Simulation summary

## SiGe (F-43m) with Cd on 1.56% of the Si sites (3.7×10²⁰ cm⁻³), ordered alloy, periodic array of neutral dopants, at the undoped r2SCAN lattice, no spin-orbit coupling
TASK on r²SCAN geometries results
remark: not checked against measurements; its carriers are neither clearly free nor bound
energy of the conduction valley at L relative to the band edge (undoped host): 0.541 eV
change on doping in the energy of the conduction valley at L relative to the band edge: -0.009 eV

## Sb-site-doped AlSb (F-43m) with 5.4×10²⁰ C atoms per cm³ (3.12% of that sublattice), periodically repeated neutral impurity, at the pure host's r2SCAN+rVV10 lattice constants, SOC not included
DFT-r2SCAN results
remark: not checked against measurements
energy of the conduction valley at L relative to the band edge (undoped host): 0.229 eV
change on doping in the energy of the conduction valley at L relative to the band edge: -0.033 eV
energy of the conduction valley at Γ relative to the band edge (undoped host): 0.626 eV
change on doping in the energy of the conduction valley at Γ relative to the band edge: -0.020 eV